Simulation summary

formula & space group & system & functional & remark & result \\
\hline
gas-phase EI fragmentation SiHF3 + e⁻ → [SiHF2]⁺ + F + 2e⁻ & - & - & CCSD(T)//ωB97X-D3(BJ) & not checked against measurements & 0 K thermochemical threshold energy 15.41 eV \\
reaction Mo(N(CH3)2)(NH2)* → Mo(N(CH3)2)* + NH2* on Mo/N-terminated β-Mo2N(001) & - & - & optB88-vdW//rev-vdW-DF2 & the same calculation in rev-vdW-DF2 missed its lab check & activation barrier relative to the adsorbed reactant 1.06 eV \\
PbTiO3 with the perovskite structure & - & (001) film at 0% biaxial strain, space group Amm2, pseudocubic axes a ≤ b & PBEsol on r²SCAN+rVV10 geometries & not checked against measurements & a-axis Born effective charge averaged over the O atoms -3.21 e; bb component of the Born effective charge tensor averaged over O sites -3.21 e; avg. O Born effective charge (BEC, cc component) -3.41 e \\
otherwise clean AlN(11-20) & - & reaction NH2* → NH* + H* (decomposition of an adsorbed fragment; the group's H moves to a surface N atom that is three or more bonds from its site, and its N atom bonds to a surface Al atom that is two bonds from its site) at two bonded surface atoms (Al-NH2 and N-H), 1.07 nm² cell & r²SCAN+rVV10 & charges from the smooth valence density & Bader partial charge q of the Al reaction center in the transition state 2.36 e; Bader partial charge q of the H reaction center in the transition state 0.50 e \\
hydroxylated α-Al2O3(0001) surface (15.3 bridging OH nm⁻²) & - & reaction O-H* + Mo(NtBu)2(NMe2)2 → O-Mo(NtBu)2(NMe2)* + HNMe2 (first ligand exchange), 1.37 nm² cell & transition-state theory on ωB97M-V//r²SCAN+rVV10 & r2SCAN+rVV10 missed its lab check on barriers & log10 of the rate coefficient in s⁻¹ for crossing the barrier out of the adsorbed state at 100 °C 0.4; log10 of the rate coefficient in s⁻¹ for crossing the barrier out of the adsorbed state at 200 °C 2.7; log10 of the rate coefficient in s⁻¹ for crossing the barrier out of the adsorbed state at 300 °C 4.2; log10 of the rate coefficient in s⁻¹ for crossing the barrier out of the adsorbed state at 400 °C 5.3 \\
non-crystalline In2O3 & - & In atom (bonded to 4 O; to 5 O without the defect; 2.19 Å from the defect) at an O vacancy (charge +2; the missing O was bonded to 4 In; nearest metals In at 2.2 Å, In at 2.3 Å, In at 2.3 Å, In at 2.7 Å and In at 3.6 Å) & HSE06 on r²SCAN geometries & such values missed their lab check, which had only other elements; a learned potential made the glass; includes a lasting rearrangement of the glass; the sign means little, as η is near 1 & QCC C_Q for In-115 -206 MHz \\
Si(100)-2×1:Cl, with a single Cl on every dimer atom & - & reaction Cl* + B2H6 → H* + B2H5Cl, 1.18 nm² cell, gas at 10 Pa & transition-state theory on ωB97M-V//r²SCAN+rVV10 & r2SCAN+rVV10 missed its lab check on sticking probabilities & base-10 logarithm of the per-site net rate in s⁻¹ at 150 °C, assuming no competing reactions -20.8; base-10 logarithm of the per-site net rate in s⁻¹ at 250 °C, assuming no competing reactions -16.6; base-10 logarithm of the per-site net rate in s⁻¹ at 350 °C, assuming no competing reactions -13.7; base-10 logarithm of the per-site net rate in s⁻¹ at 450 °C, assuming no competing reactions -11.6 \\
reaction Ru(dmpd)2* + H* → Ru(dmpd)* + Hdmpd* on Ru(0001) precovered with 10.1 H per nm² & - & 1.59 nm² cell, Hdmpd: 2,4-dimethyl-1,3-pentadiene, dmpd: 2,4-dimethylpentadienyl & r²SCAN+rVV10//rev-vdW-DF2 & the same calculation in rev-vdW-DF2 missed its lab check on clean surfaces' barriers; the search may have missed a lower arrangement of the layer; the path may rise further; the barrier may be too low, as DFT didn't follow the whole path; a lower path may have been missed; only an estimate, as no saddle converged & activation energy Ea (reference: reactants adsorbed separately) 1.48 eV \\
(11-20)-oriented 180° domain wall in Al0.667Sc0.333N with the wurtzite structure & - & the armchair inversion boundary, one random arrangement of 240 sites & r²SCAN+rVV10 & - & unit-cell parameter a in the single-domain state 3.265 Å; c (single domain) 4.984 Å \\
amorphous InGaZnO4 (cooled at 3 K/ps) & - & Ga atom (bonded to 4 O; 3.48 Å from the defect) at an O vacancy holding one H (charge -1; as H on metal; the missing O was bonded to 3 Ga; nearest metals Ga at 1.9 Å, Ga at 2.4 Å, Ga at 2.5 Å, Ga at 2.7 Å and Zn at 3.4 Å) & HSE06 on r²SCAN geometries & such values missed their lab check; a learned potential made the glass; it may ionize in a larger cell; metals trap two of the electrons, and in HSE06 such forms are almost never as stable as charge +1 & ⁷¹Ga quadrupolar coupling constant C_Q 21.7 MHz \\
free-electron attachment to vapor-phase ZnCl2(C2H4) releasing one chlorine atom and leaving ZnCl(C2H4)⁻ as a loosely bound adduct of its fragments & - & - & ωB97M-V//ωB97X-D3(BJ) & not checked against measurements & 0 K thermochemical threshold energy 2.43 eV \\
oxygen vacancy (V_O) in amorphous indium zinc oxide with In:Zn = 2:1 & - & 168-atom sample no. 2 & HISS & a learned potential made the glass; not checked against measurements; the highest saddle's energy is only estimated & percolation threshold energy for long-range hopping above the most stable site, charge state +2 1.36 eV \\
cleavage of the Si-N bond in SiH(NH2)2-NHSiH3 (a model cluster for hydrogen-rich silicon nitride or polysilazane) by aqueous HF & - & 3 further explicit waters, etchant at 1 mol/L, associative path & ωB97M-V/SMD//B3LYP-D4 & this method missed its lab check & electronic energy of the pre-reaction complex with respect to the separated reactants -53.0 kJ/mol; relative electronic energy of TS1 (Si–F bond forming, separated reactants = 0) -49.3 kJ/mol; electronic energy ΔE of the first intermediate (an adduct) with the separated reactants as zero -120.2 kJ/mol; electronic energy of TS2 (H transfer) relative to the separated reactants -70.1 kJ/mol; ΔEel(separated reactants → adduct IM2) -70.8 kJ/mol; electronic energy of the third transition state relative to the separated reactants (Si-O forms and H transfer) -46.1 kJ/mol \\
hydroxylated monoclinic HfO2(-111) with terminal and bridging OH coverages of 2.3 and 2.3 per nm², in which 4.6 OH per nm² have been replaced by Br & - & 1.31 nm² cell & r²SCAN+rVV10 & - & mean atoms-in-molecules (AIM) charge by Bader partitioning for added Br with Hf coordination number 2 -0.65 e; average Br–Hf distance for added Br with 2 bonded Hf neighbours 2.799 Å \\
HfZrO4 & Pc & Al on Hf's site next to F on O's site, an ordered alloy, in its lowest form at each charge & HSE06 & the supercell may bias an open shell's anisotropy; not checked against measurements & CTL (0/-1) referenced to the valence band edge, cell volume changed hydrostatically by -1.5% 5.484 eV; CTL (0/-1) referenced to the valence band edge, cell volume changed hydrostatically by +1.5% 5.382 eV; defect level E(0/-1) − Ev, (001) biaxial strain of +2% 5.360 eV; thermodynamic transition level ε(0/-1) relative to the valence band maximum, uniaxial stress along [100] giving -1% strain 5.402 eV; thermodynamic transition level ε(0/-1) relative to the valence band maximum, uniaxial stress along [100] giving +1% strain 5.453 eV \\
β-Si3N4(0001) with 6.0 OH and 6.0 NH per nm² & - & reaction N-H* + Ru(dmpd)2 → N-Ru(dmpd)* + Hdmpd (Ru(dmpd)2 = bis(2,4-dimethylpentadienyl)ruthenium), 1.50 nm² cell, gas at 10 Pa & transition-state theory on HSE06-D3(BJ)//r²SCAN+rVV10 & r2SCAN+rVV10 missed its lab check on sticking probabilities; a higher saddle may lie on the way; the slab has a lower form; with estimated vibrations & base-10 logarithm of the per-site net rate in s⁻¹ at 150 °C, assuming no competing reactions -17.4; base-10 logarithm of the per-site net rate in s⁻¹ at 250 °C, assuming no competing reactions -14.3; base-10 logarithm of the per-site net rate in s⁻¹ at 350 °C, assuming no competing reactions -12.1; base-10 logarithm of the per-site net rate in s⁻¹ at 450 °C, assuming no competing reactions -10.5 \\